Calculations on NiAgCu6 (P2/m, No. 10) (under 5 GPa pressure) with r2SCAN+rVV10 yield a volume of 11.6 Å³/atom.
Calculations on La2RhGa4Ge2 (I4/mmm, No. 139) with DFT (r2SCAN) yield a volume of 21.2 Å³/atom.